At the r²SCAN, quasi-harmonic to first order level, MgCu9Sn2 intermetallic (P-4m2, No. 115) shows a r²SCAN orientation-averaged coefficient of linear thermal expansion at 300 K of 19.7 ppm/K, a Grüneisen γ (300 K, r²SCAN) of 2.46 and a (∂P/∂T)_V at 300 K (r2SCAN) of 7.04 MPa/K.

According to r²SCAN, quasi-harmonic to first order, chernovite (yttrium arsenate) has a r²SCAN orientation-averaged coefficient of linear thermal expansion at 300 K of 3.8 ppm/K, an average linear thermal expansion coefficient from 300 to 1000 K calculated with r2SCAN of 4.9 ppm/K, a Grüneisen γ (300 K, r²SCAN) of 0.65 and a (∂P/∂T)_V at 300 K (r2SCAN) of 1.51 MPa/K.

According to r²SCAN, quasi-harmonic to first order, aluminum arsenate (AlAsO4) (Cmmm, No. 65) has a r²SCAN orientation-averaged coefficient of linear thermal expansion at 300 K of 6.0 ppm/K, an average linear thermal expansion coefficient from 300 to 1000 K calculated with r2SCAN of 7.9 ppm/K, a Grüneisen γ (300 K, r²SCAN) of 1.29 and a (∂P/∂T)_V at 300 K (r2SCAN) of 3.85 MPa/K.

At the r²SCAN, quasi-harmonic to first order level, BeSiP2 (I-42d, No. 122) shows a r²SCAN orientation-averaged coefficient of linear thermal expansion at 300 K of 4.5 ppm/K, an average linear thermal expansion coefficient from 300 to 1000 K calculated with r2SCAN of 6.1 ppm/K, a Grüneisen γ (300 K, r²SCAN) of 0.71, a (∂P/∂T)_V at 300 K (r2SCAN) of 1.31 MPa/K, a r2SCAN a-axis CTE at 300 K of 4.7 ppm/K and a linear thermal expansion coefficient along the b axis at 300 K (r2SCAN) of 4.7 ppm/K.

At the r²SCAN, quasi-harmonic to first order level, Nb2Ni (Fmmm) shows a r²SCAN orientation-averaged coefficient of linear thermal expansion at 300 K of 8.5 ppm/K, an average linear thermal expansion coefficient from 300 to 1000 K calculated with r2SCAN of 9.0 ppm/K, a Grüneisen γ (300 K, r²SCAN) of 1.86 and a (∂P/∂T)_V at 300 K (r2SCAN) of 4.81 MPa/K.

According to r²SCAN, quasi-harmonic to first order, Lu2IBr5 (F222, No. 22) has a r²SCAN orientation-averaged coefficient of linear thermal expansion at 300 K of 20.5 ppm/K, a Grüneisen γ (300 K, r²SCAN) of 0.51 and a (∂P/∂T)_V at 300 K (r2SCAN) of 0.43 MPa/K.

According to r²SCAN, quasi-harmonic to first order, TiNb3O6 (R-3) has a r²SCAN orientation-averaged coefficient of linear thermal expansion at 300 K of 5.0 ppm/K, an average linear thermal expansion coefficient from 300 to 1000 K calculated with r2SCAN of 6.1 ppm/K, a Grüneisen γ (300 K, r²SCAN) of 0.99 and a (∂P/∂T)_V at 300 K (r2SCAN) of 2.39 MPa/K.

At the r²SCAN, quasi-harmonic to first order level, vanadium molybdenum manganese silicide (VMoMn2Si2) (P-62m, No. 189) shows a r²SCAN orientation-averaged coefficient of linear thermal expansion at 300 K of 8.7 ppm/K, an average linear thermal expansion coefficient from 300 to 1000 K calculated with r2SCAN of 9.6 ppm/K, a Grüneisen γ (300 K, r²SCAN) of 1.52 and a (∂P/∂T)_V at 300 K (r2SCAN) of 4.20 MPa/K.

According to r²SCAN, quasi-harmonic to first order, HfCu (P4/nmm) has a r²SCAN orientation-averaged coefficient of linear thermal expansion at 300 K of 9.6 ppm/K, an average linear thermal expansion coefficient from 300 to 1000 K calculated with r2SCAN of 10.0 ppm/K, a Grüneisen γ (300 K, r²SCAN) of 1.59 and a (∂P/∂T)_V at 300 K (r2SCAN) of 3.86 MPa/K.

At the r²SCAN, quasi-harmonic to first order level, magnesium nickel oxide (MgNiO3) (R-3, No. 148) shows a r²SCAN orientation-averaged coefficient of linear thermal expansion at 300 K of 6.9 ppm/K, an average linear thermal expansion coefficient from 300 to 1000 K calculated with r2SCAN of 9.0 ppm/K, a Grüneisen γ (300 K, r²SCAN) of 1.20 and a (∂P/∂T)_V at 300 K (r2SCAN) of 3.69 MPa/K.

According to r²SCAN, quasi-harmonic to first order, Al2(CN2)3 (R-3c, No. 167) has a r²SCAN orientation-averaged coefficient of linear thermal expansion at 300 K of 5.5 ppm/K, an average linear thermal expansion coefficient from 300 to 1000 K calculated with r2SCAN of 7.0 ppm/K, a Grüneisen γ (300 K, r²SCAN) of 0.67 and a (∂P/∂T)_V at 300 K (r2SCAN) of 1.53 MPa/K.

At the r²SCAN, quasi-harmonic to first order level, NiCuAl2 intermetallic (P4/mmm, No. 123) shows a r²SCAN orientation-averaged coefficient of linear thermal expansion at 300 K of 13.0 ppm/K, an average linear thermal expansion coefficient from 300 to 1000 K calculated with r2SCAN of 14.0 ppm/K, a Grüneisen γ (300 K, r²SCAN) of 1.95 and a (∂P/∂T)_V at 300 K (r2SCAN) of 5.93 MPa/K.